Simulation summary

## Fe6Si2B(10-10) surface (P-62m)
r²SCAN results
work function: 4.7 eV

## Ge2Se5 (I4/mcm)
r2SCAN+rVV10 results
magnetic moment: 0.0 Bohr magnetons per atom

## Al2S3 (Pnma)
r²SCAN results
cell volume per atom: 21 Å³/atom

## MoBr3 (R-3c)
HSE06+D3 results
largest atomic magnetic moment: 2.09 Bohr magnetons
magnetization: 0.00 T
FM stabilisation energy against the most favourable competing order: -25 meV per magnetic atom

## ZrTi2Nb2N5 (P-6m2)
r²SCAN results
modulus of rigidity: 197 GPa
E-modulus: 484 GPa

## TiAuP (Pnma)
r2SCAN+rVV10 results
cell volume per atom: 16 Å³/atom

## Ta2ReSi(001) surface (P4_2/n)
r²SCAN results
work function: 4.4 eV

## Mg3TiSe5 (P2_1/m)
r2SCAN+rVV10 results
mass per unit volume: 4.46 g/cm^3
cohesive energy Ec: 4.04 eV per atom
Fermi-level density of states: 0.031 per eV per atom

## Ba2SiSb6 (C2/c)
r²SCAN results
mass per unit volume: 5.03 g/cm^3
ΔE vs. competing phases: 180 meV per atom
cohesive energy Ec: 3.11 eV per atom

## GeSe (P2_13)
r²SCAN results
magnetic moment: 0.0 Bohr magnetons per atom

## Ni2CdPb (Fm-3m)
HSE06 results
theoretical VBM–CBM gap: 0.0 eV

## Mn3IrSi (P2_13)
r²SCAN results
formation energy per atom: -0.5 eV per atom